Computed values

r2SCAN + spin-orbit coupling run on octalithium plumbate (R-3, #148), free carriers (electrons) finished: Seebeck coefficient at 300 K (doping 1e+18 per cm³) = -454 μV/K, Seebeck coefficient at 300 K (doping 1e+19 per cm³) = -260 μV/K, Seebeck coefficient at 300 K (doping 1e+20 per cm³) = -98 μV/K, Seebeck coefficient at 300 K (doping 1e+21 per cm³) = -25 μV/K
HSE06 + spin-orbit coupling run on Cs3IO5 (Cmcm, #63), free carriers (electrons) finished: Seebeck coefficient at 300 K (doping 1e+18 per cm³) = -419 μV/K, Seebeck coefficient at 300 K (doping 1e+19 per cm³) = -227 μV/K, Seebeck coefficient at 300 K (doping 1e+20 per cm³) = -75 μV/K, Seebeck coefficient at 300 K (doping 1e+21 per cm³) = -20 μV/K
HSE06 + spin-orbit coupling run on Ta2SnO6 (C2/m, #12), holes finished: Seebeck coefficient at 300 K (doping 1e+18 per cm³) = 648 μV/K, Seebeck coefficient at 300 K (doping 1e+19 per cm³) = 450 μV/K, Seebeck coefficient at 300 K (doping 1e+20 per cm³) = 257 μV/K, Seebeck coefficient at 300 K (doping 1e+21 per cm³) = 90 μV/K
HSE06 + spin-orbit coupling run on SnBeAg2S4 (I-42m, #121), holes finished: Seebeck coefficient at 300 K (doping 1e+18 per cm³) = 583 μV/K, Seebeck coefficient at 300 K (doping 1e+19 per cm³) = 386 μV/K, Seebeck coefficient at 300 K (doping 1e+20 per cm³) = 202 μV/K, Seebeck coefficient at 300 K (doping 1e+21 per cm³) = 81 μV/K
r2SCAN + spin-orbit coupling run on Hf2TeS6 (C2/m), electrons finished: Seebeck coefficient at 300 K (doping 1e+18 per cm³) = -521 μV/K, Seebeck coefficient at 300 K (doping 1e+19 per cm³) = -323 μV/K, Seebeck coefficient at 300 K (doping 1e+20 per cm³) = -129 μV/K, Seebeck coefficient at 300 K (doping 1e+21 per cm³) = -42 μV/K
r2SCAN + spin-orbit coupling run on MgTa2N4 (Cmcm), electrons (remark: The undoped crystal's own electrons and holes change the coefficient by 10 μV/K or more up to 10¹⁸ per cm³ at 900 K, and the second set's often at heavier doping and lower temperature too. Those values hang on the gap, and on giving electrons and holes the same relaxation time. r2SCAN usually makes a gap too narrow. HSE06 gives these bands a gap of 1.29 eV) finished: Seebeck coefficient at 300 K (doping 1e+18 per cm³) = -488 μV/K, Seebeck coefficient at 300 K (doping 1e+19 per cm³) = -291 μV/K, Seebeck coefficient at 300 K (doping 1e+20 per cm³) = -114 μV/K, Seebeck coefficient at 300 K (doping 1e+21 per cm³) = -33 μV/K
HSE06 + spin-orbit coupling run on PdZnF6 (R-3, #148), holes finished: Seebeck coefficient at 300 K (doping 1e+18 per cm³) = 751 μV/K, Seebeck coefficient at 300 K (doping 1e+19 per cm³) = 553 μV/K, Seebeck coefficient at 300 K (doping 1e+20 per cm³) = 355 μV/K, Seebeck coefficient at 300 K (doping 1e+21 per cm³) = 167 μV/K
r2SCAN + spin-orbit coupling run on TlH2PO3 (Pna21), holes finished: Seebeck coefficient at 300 K (doping 1e+18 per cm³) = 666 μV/K, Seebeck coefficient at 300 K (doping 1e+19 per cm³) = 467 μV/K, Seebeck coefficient at 300 K (doping 1e+20 per cm³) = 269 μV/K, Seebeck coefficient at 300 K (doping 1e+21 per cm³) = 87 μV/K
HSE06 + spin-orbit coupling run on Al2GaAs3 (Cc, #9), free carriers (electrons) finished: Seebeck coefficient at 300 K (doping 1e+18 per cm³) = -472 μV/K, Seebeck coefficient at 300 K (doping 1e+19 per cm³) = -277 μV/K, Seebeck coefficient at 300 K (doping 1e+20 per cm³) = -111 μV/K, Seebeck coefficient at 300 K (doping 1e+21 per cm³) = -40 μV/K
r2SCAN + spin-orbit coupling run on AlInZn3Se6 (R3, #146), holes finished: Seebeck coefficient at 300 K (doping 1e+18 per cm³) = 491 μV/K, Seebeck coefficient at 300 K (doping 1e+19 per cm³) = 297 μV/K, Seebeck coefficient at 300 K (doping 1e+20 per cm³) = 130 μV/K, Seebeck coefficient at 300 K (doping 1e+21 per cm³) = 45 μV/K
r2SCAN + spin-orbit coupling run on scheelite-type zirconium orthosilicate, free carriers (electrons) (remark: The electrons are so heavy that they may hop rather than move in bands, which the calculation assumes) finished: Seebeck coefficient at 300 K (doping 1e+18 per cm³) = -803 μV/K, Seebeck coefficient at 300 K (doping 1e+19 per cm³) = -605 μV/K, Seebeck coefficient at 300 K (doping 1e+20 per cm³) = -406 μV/K, Seebeck coefficient at 300 K (doping 1e+21 per cm³) = -207 μV/K
r2SCAN + spin-orbit coupling run on tribarium tungstate (R-3, #148), holes (remark: The holes are so heavy that they may hop rather than move in bands, which the calculation assumes) finished: Seebeck coefficient at 300 K (doping 1e+18 per cm³) = 779 μV/K, Seebeck coefficient at 300 K (doping 1e+19 per cm³) = 580 μV/K, Seebeck coefficient at 300 K (doping 1e+20 per cm³) = 382 μV/K, Seebeck coefficient at 300 K (doping 1e+21 per cm³) = 184 μV/K